{"formula": "Al2O3 (amorphous) between the (111) faces of two platinum electrodes", "case": "O atom (bonded to 4 Al at 1.82 to 2.16 Å; 2.8 Å into the amorphous Al2O3 from the electrode's outer plane) in a stack", "xc": "LAK ΔSCF on r2SCAN geometries", "remark": "atoms' shifts narrowly missed their lab check; one small model of the interface; the shift's zero is unsure by a few tenths of an eV", "O 1s core-level shift with respect to the mean binding energy in a-Al2O3 3–5.5 Å from the metal [eV]": -0.23}
{"formula": "hexagonal NbN (niobium mononitride)", "sg": "P-6m2", "case": "Na diffusion via vacancies, Nb sublattice, paired with V_Nb, rich limits at the elemental references or the onset of spontaneous vacancy formation, other compounds not considered", "xc": "PBEsol on r2SCAN geometries", "remark": "the same calculation in r2SCAN missed its lab check; a structure wasn't relaxed in its final electronic state; diffusion in real samples may be far faster", "activation energy of diffusion with equilibrium vacancies, Nb-rich [eV]": 5.69, "activation energy of diffusion with equilibrium vacancies, N-rich [eV]": 3.03}
{"formula": "amorphous InGaZnO4 of low density (5.53 g/cm³)", "case": "In atom (neighbours O at 2.07, 2.10, 2.27, 2.39 and 2.44 Å; nearest metal Zn at 3.14 Å; 2.1 Å from the defect) with the most spin in its sphere at an O vacancy with one H 2.1 Å away (charge 0; as H on metal; the missing O was bonded to 2 In and 1 Zn; the metals nearest to the vacant site are In at 2.1 Å, In at 2.1 Å, Zn at 2.4 Å, Zn at 3.6 Å and Zn at 3.6 Å)", "xc": "DFT (r2SCAN)", "remark": "not checked against measurements; a learned potential made the glass; the structure isn't a minimum in HSE06; it may ionize in a larger cell; this method's Ga and In couplings were 30 to 70% too small in two measured radicals; the isotropic part lacks core polarization; this form is never the stable one in HSE06", "isotropic hyperfine interaction with the indium-115 nucleus [MHz]": 3338, "smallest-magnitude principal value of the ¹¹⁵In hyperfine tensor [MHz]": 3276, "intermediate-magnitude principal value of the ¹¹⁵In hyperfine tensor [MHz]": 3280, "principal ¹¹⁵In hyperfine coupling constant of greatest magnitude [MHz]": 3460}
{"formula": "gaseous ReO2Cl", "case": "name: chlorodioxorhenium", "xc": "G0W0@ωB97X-D3(BJ)//ωB97X-D3(BJ)", "remark": "not checked against measurements", "EB of occupied level 7 (numbered from the HOMO, degenerate levels grouped) [eV]": 15.3, "EB of occupied level 8 (numbered from the HOMO, degenerate levels grouped) [eV]": 15.8, "EB of occupied level 9 (numbered from the HOMO, degenerate levels grouped) [eV]": 16.1, "EB of occupied level 10 (numbered from the HOMO, degenerate levels grouped) [eV]": 26.2, "EB of occupied level 11 (numbered from the HOMO, degenerate levels grouped) [eV]": 29.4, "EB of occupied level 12 (numbered from the HOMO, degenerate levels grouped) [eV]": 30.1}